Computed values

According to r2SCAN, cobalt substituted for aluminum at the coincidence interface of RuAl(110) and oxygen-terminated alpha-quartz SiO2(0001) (most favorable segregation site, 1 solute per 1.26 nm², supercell with 10:6 surface cells, rotation angle 0°, in-plane strains in SiO2 of 1.1% and -1%) (remark: an idealized interface, with no sites tried inside the SiO2; the partner has distorted; the host has moments that may be an artifact; the interface was relaxed in a higher electronic state) has a minimum Co-Al distance from the solute of 2.46 Å, a minimum Co-Ru distance from the solute of 2.50 Å, a minimum Co-O distance from the solute of 3.17 Å, a q_Bader of the Co solute of -0.09 e, an on-site moment of the Co solute by Hirshfeld population analysis of 1.98 μB and a Voronoi volume V_V of solute Co of 13.3 Å³.